Calculated properties

DFT-r2SCAN run on As1 Ru1 Se1 in No. 14 finished: formation energy = -0.49 eV/atom